Simulation summary

Q: What does r2SCAN with the coupling to phonons give for ErTa4C5 (space group R-3m, No. 166)?
A: The γ (r2SCAN) is 11.58 mJ/(mol K²).

Task: estimate the r2SCAN result for Ca2Au3 (space group I4/mmm).
Answer: magnetic moment per atom 0.00 μ_B/atom

Task: estimate the PBEsol result for ZrCu2P2 (space group P-3m1, No. 164).
Answer: bulk resistivity at room temperature 18.9 μΩ-cm

Q: What does vdW-DF-cx give for Pb2SnCl6 (space group P-62m, No. 189)?
A: The magnetic moment per atom is 0.00 μ_B/atom.